Computed values

## BaPdNiGa intermetallic (space group R3m)
BEEF-vdW results
V/N: 23.2 Å3/atom

## RbFeO3 (space group R-3m)
rMS-RPBEl results
remark: doubtful: it includes the strain energy of another functional's geometry
formation energy: -1.00 eV atom⁻¹